DFT results

Formula & Symmetry & Theory & Result \\
\hline
RaFe2Cl8 & P-1 & r²SCAN+U+rVV10 & largest spin moment within a sphere 3.90 μB \\
AlIn₂Pt₂PdHf₃ & #38 & DFT-r2SCAN & mean Bader charge (Hf) 1.74 e; mean Bader charge (Pd) -1.99 e; mean Bader charge (Pt) -2.44 e; mean Bader charge (In) -0.01 e; mean Bader charge (Al) 1.65 e \\